First-principles data

Ni2Si(101)/WS2(0001) interface
functional: r2SCAN+rVV10 with HSE06 band edges
remark: this method failed a lab check: a barrier's change between two metals on one substrate
barrier height ΦBn: 0.648 eV
barrier height ΦBp: 0.856 eV

MgGeN2(010)/Cu2ZnSnS4(100)
functional: r2SCAN+rVV10
work of separation: 1.14 J m-2
minimum distance across the interface d_min: 1.70 Å
interface dipole potential: -0.859 eV

PrPt2(100)/TiN(100)
functional: r2SCAN+rVV10
work of separation: 1.71 J m-2
minimum distance across the interface d_min: 2.16 Å
work function of PrPt2 minus that of TiN: 1.45 eV

Sn(101)/RuAl(110), fit 2
functional: r2SCAN+rVV10
work of separation: 2.74 J m-2
minimum distance across the interface d_min: 2.62 Å
work function of Sn minus that of RuAl: -0.342 eV